DFT results

compound; symmetry; system; method; theoretical widest gap near the Fermi level [eV]; theoretical gap between filled and empty levels [eV]
In2GaAs3; I-4m2; Sn substituting for In, 10% Sn; LAK; 0.245; 0.000